{"compound": "AlVO4 (100)", "space_group": "I-4m2", "system": "7.4 Å film", "method": "DFT (r2SCAN)", "ionization potential [eV]": 8.39}
{"compound": "TiNbSi4", "space_group": "Amm2", "method": "DFT-PBEsol", "formation energy [eV/atom]": -0.58}